Computed values

1. Ti2Ge in P-62m: r2SCAN+SOC theoretical band gap 0.00 eV